DFT results

[DFT-PBE] Cu5Zn8 (I-43m) (remark: doubtful: the average over energy may be far from the value at the Fermi level itself, and can even change the other way): near-Fermi-level density of states (DOS, window half-width ≈ 0.4 eV) = 0.205 states/eV per atom